Computed values

HSE06 hybrid DFT predicts that the point defect V(O)^{×} in Cs2Sn2O3 (space group R-3m) (supercell size: 28 atoms) has a calculated largest gap near EF of 0.849 eV and a calculated highest occupied to lowest unoccupied eigenvalue gap of 0.849 eV.